First-principles data

crystal & space group & system & method & remark & result & experiment \\
\hline
GaAl$_{2}$PAs$_{2}$ & P3m1 & - & PBEsol+D3 & - & hole mass (harmonic mean over directions) 0.197 m_e & - \\
NaInS$_{2}$ & Pna2$_{1}$ & - & PBEsol & - & hole mass (harmonic mean over directions) 0.733 m_e; shear modulus (Hill average) 9.66 GPa; Young's modulus (Hill average) 26.36 GPa; Poisson's ratio (Hill average) 0.365; longitudinal speed of sound in a polycrystal 3.799 km/s & - \\
GeSi$_{3}$O$_{8}$ & P$\bar{4}$ & - & PBEsol & doubtful & hole mass (harmonic mean over directions) 5.545 m_e & - \\
Zn$_{3}$S$_{2}$Se & P3m1 & under biaxial strain of +4.5% in the (0001) plane & GLLB-SC & - & hole mass (harmonic mean over directions) 0.426 m_e & - \\
Ta3VO10 & Pm & - & WC & - & hole mass (harmonic mean over directions) 2.281 m_e & - \\
SnSi$_{2}$O$_{6}$ & C2 & (001) in-plane biaxial strain of -2.4%, no out-of-plane cell relaxation & revTPSS & - & hole mass (harmonic mean over directions) 2.908 m_e; energy relative to the unstrained cell 5.207 meV/atom; mean in-plane stress, positive in tension -1.580 GPa & - \\
W$_{2}$SSe$_{3}$ & - & 2D form, +2% in-plane uniaxial strain perpendicular to the shortest lattice vector & PBEsol & doubtful & hole mass (harmonic mean over directions) 0.399 m_e & - \\
Tl$_{3}$ClBr$_{2}$ & P$\bar{6}$m2 & under biaxial strain of -2.4% in the (0001) plane & PBE & - & hole mass (harmonic mean over directions) 0.420 m_e; energy relative to the unstrained cell 3.032 meV/atom; mean in-plane stress, positive in tension -0.520 GPa & - \\
α-HFeO$_{2}$ & - & under biaxial strain of +2% in the (010) plane & PBE & doubtful & hole mass (harmonic mean over directions) 1.545 m_e & - \\
Sb$_{5}$Al$_{3}$P$_{4}$As$_{4}$ & P1 & - & r2SCAN & doubtful: it relaxed to a cell whose proportions differ from the given one's by over 8% & hole mass (harmonic mean over directions) 0.501 m_e & - \\
K$_{2}$TaNbO$_{6}$ & Pmm2 & sheared by +2.4% between the [001] and [100] axes & PBE & doubtful: the cells may differ in a second way, such as a distortion that only some of them made, so their differences needn't come from the stated change & hole mass (harmonic mean over directions) 1.562 m_e; energy relative to the unstrained cell 1.065 meV/atom; shear stress 1.899 GPa & - \\
La2CdS4 & Fd-3m & - & optB88-vdW & - & hole mass (harmonic mean over directions) 0.709 m_e; shear modulus (Hill average) 17.68 GPa; Young's modulus (Hill average) 47.94 GPa; elastic constant C11 73.79 GPa; elastic constant C12 46.00 GPa & - \\
CdZn$_{5}$S$_{3}$Se$_{3}$ & P3m1 & sheared by +2.25% between the [1$\bar{1}$00] and [11$\bar{2}$0] axes & optB88-vdW & - & hole mass (harmonic mean over directions) 0.317 m_e & - \\
GeSi2N4 & Pm & +3% biaxial strain in the (001) plane & PBE & - & hole mass (harmonic mean over directions) 1.143 m_e; mean in-plane stress, positive in tension 11.41 GPa & - \\
CaMg$_{2}$As$_{2}$ & P$\bar{3}$m1 & - & PBE & - & hole mass (harmonic mean over directions) 0.242 m_e; shear modulus (Hill average) 35.88 GPa; Young's modulus (Hill average) 86.94 GPa; elastic constant C11 101.9 GPa; elastic constant C12 33.07 GPa & - \\
α-Si$_{3}$N$_{4}$ & P31c & under biaxial strain of +2.4% in the (11$\bar{2}$0) plane & GFN1-xTB (tight binding) & doubtful & hole mass (harmonic mean over directions) 2.411 m_e & - \\
K$_{5}$NaS$_{3}$ & P$\bar{6}$2m & - & r2SCAN & doubtful & hole mass (harmonic mean over directions) 1.022 m_e & - \\
cubic perovskite PbTiO$_{3}$ & - & - & PBEsol & - & hole mass (harmonic mean over directions) 0.414 m_e & - \\
HfZr$_{2}$TiO$_{8}$ & Amm2 & - & SCAN & doubtful & hole mass (harmonic mean over directions) 1.694 m_e & - \\
TiO2 & Fd-3m & -2.4% biaxial strain in the (001) plane & LAK & doubtful & hole mass (harmonic mean over directions) 1.357 m_e & unstrained TiO2 (anatase, I41/amd): hole mass 0.8 m_e (298 K) \\
Sc$_{2}$O$_{2}$S & P6$_{3}$/mmc & [1$\bar{1}$00] axis strained uniaxially by +1.5% & rSCAN & - & hole mass (harmonic mean over directions) 0.827 m_e & - \\
Pb$_{2}$SnTiO$_{6}$ & P4mm & - & LDA & - & hole mass (harmonic mean over directions) 0.631 m_e & - \\
GeSi$_{5}$N$_{8}$ & I$\bar{4}$ & under biaxial strain of +4.5% in the (100) plane & PBEsol & doubtful & hole mass (harmonic mean over directions) 1.357 m_e & - \\
Li2ZrWO6 & R3 & -3% biaxial strain in the (0001) plane & PBE & - & hole mass (harmonic mean over directions) 1.905 m_e; energy relative to the unstrained cell 14.41 meV/atom; mean in-plane stress, positive in tension -6.932 GPa & - \\
CsLuC$_{2}$O$_{6}$ & C2/c & under 5 GPa pressure & MS2 & doubtful & hole mass (harmonic mean over directions) 2.926 m_e & - \\
GaAl$_{7}$P$_{8}$ & Pm & - & optB88-vdW & - & hole mass (harmonic mean over directions) 0.424 m_e & - \\
BeZnSeTe & P3m1 & - & RPBE & - & hole mass (harmonic mean over directions) 0.299 m_e & - \\
Sc$_{3}$AlN$_{4}$ & P$\bar{4}$3m & [110] axis strained uniaxially by -0.75% & PBEsol & - & hole mass (harmonic mean over directions) 1.922 m_e; energy relative to the unstrained cell 0.345 meV/atom; uniaxial stress, positive in tension -1.082 GPa & - \\
HfZrGe$_{2}$O$_{8}$ & Amm2 & lattice parameters set to HfZrTi$_{2}$O$_{8}$ values & r2SCAN & doubtful & hole mass (harmonic mean over directions) 1.877 m_e & - \\
Ga$_{3}$Al$_{2}$P$_{5}$ & I$\bar{4}$m2 & - & PBE & - & hole mass (harmonic mean over directions) 0.261 m_e & - \\
Y$_{2}$Ga$_{3}$Al$_{2}$N$_{7}$ & R3m & - & PBE & - & hole mass (harmonic mean over directions) 0.710 m_e & - \\
YAlO3 & R32 & - & r2SCAN & doubtful & hole mass (harmonic mean over directions) 1.700 m_e & - \\